One N2 molecule in amorphous WO3 (at one cell's bottleneck, centred 3.27 Å from the nearest atom of the undisturbed glass, closest contact N to O 3.15 Å, at the transition state) was studied in r2SCAN+rVV10 (remark: a learned potential made the glass; its cells are open ones, with large voids; the gas only turns or shifts at the saddle; a lower path may be missing; the top is approximate, as no saddle converged), where its harmonic wavenumber of the guest with the glass held still (highest mode) equals 2500 cm-1, its harmonic wavenumber of the guest with the glass held still (2nd highest mode) equals 80 cm-1, its harmonic wavenumber of the guest with the glass held still (3rd highest mode) equals 70 cm-1 and its harmonic wavenumber of the guest with the glass held still (4th highest mode) equals 40 cm-1.
One H2O molecule in amorphous In2O3 (at one cell's lowest site, centred 2.03 Å from the nearest atom of the undisturbed glass, closest contact H to O 1.31 Å, at rest) was studied in r2SCAN+rVV10 (remark: a learned potential made the glass; bonds of the glass change; for the intact gas, which may also react with the glass; the energy may include a settling of the glass), where its harmonic wavenumber of the guest with the glass held still (7th highest mode) equals 460 cm-1, its harmonic wavenumber of the guest with the glass held still (8th highest mode) equals 410 cm-1 and its harmonic wavenumber of the guest with the glass held still (9th highest mode) equals 280 cm-1.
One N2 molecule in SiOₓ (amorphous, x = 1.75, cell formula Si<sub>40</sub>O<sub>70</sub>) (static, min.-energy site, 1 cell, d(center–nearest atom) = 3.17 Å in pristine glass, min. contact d(N···O) = 3.17 Å) was studied in r2SCAN+rVV10 (remark: the glass is a bond-switching model), where its harmonic wavenumber of the guest with the glass held still (highest mode) equals 2490 cm-1, its harmonic wavenumber of the guest with the glass held still (2nd highest mode) equals 110 cm-1, its harmonic wavenumber of the guest with the glass held still (3rd highest mode) equals 110 cm-1, its harmonic wavenumber of the guest with the glass held still (4th highest mode) equals 60 cm-1, its harmonic wavenumber of the guest with the glass held still (5th highest mode) equals 50 cm-1 and its harmonic wavenumber of the guest with the glass held still (6th highest mode) equals 40 cm-1.
One H2 molecule in GeSe with an amorphous structure (at one cell's bottleneck, in a ring of 9 Ge and 4 Se atoms, centred 1.87 Å from the nearest atom of the undisturbed glass, closest contact H to Se 2.27 Å, at the transition state) was studied in r2SCAN+rVV10 (remark: a learned potential made the glass), where its harmonic wavenumber of the guest with the glass held still (highest mode) equals 4030 cm-1, its harmonic wavenumber of the guest with the glass held still (2nd highest mode) equals 710 cm-1, its harmonic wavenumber of the guest with the glass held still (3rd highest mode) equals 490 cm-1, its harmonic wavenumber of the guest with the glass held still (4th highest mode) equals 450 cm-1 and its harmonic wavenumber of the guest with the glass held still (5th highest mode) equals 330 cm-1.